| crystal | system | theory | remark | result |
|---|---|---|---|---|
| amorphous InGaZnO4 (cooled at 3 K/ps) | Ga atom (bonded to 5 O; to 6 O without the defect; 2.33 Å from the defect) at an O vacancy with one H 2.1 Å away (charge -1; as H on metal; the missing O was bonded to 2 In, 1 Ga and 1 Zn; the metals nearest to the vacant site are In at 1.3 Å, In at 2.1 Å, Ga at 2.3 Å, Zn at 2.7 Å and Ga at 3.4 Å) | DFT-r2SCAN | not checked against measurements; a learned potential made the glass; metals trap two of the electrons, and in HSE06 such forms are almost never as stable as charge +1; without the cell's charged background, about 0.2 eV higher per unit of positive charge; with the core hole its sign may differ | initial-state Ga 1s binding-energy shift (relative to its element's mean in the defect-free film) 0.51 eV; initial-state Ga 1s binding-energy shift (relative to the same atom without the defect) 0.41 eV |
| fluorinated (111)-oriented bixbyite Y₂O₃ surface with 3.1 × 10¹⁴ bridging F atoms/cm² | etch step *YF + HCl(g) → *YF-Cl + H (on 1 O), where Cl is shared with Y and Y (HCl splitting its H-Cl bond), at a site with one Y that starts bonded to O at 2.21, O at 2.27, O at 2.30, O at 2.32, O at 2.34 and F at 2.40 Å, 1.94 nm² cell | r2SCAN+rVV10 | not checked against measurements | reaction energy (from the separated reactants to the product) -1.99 eV |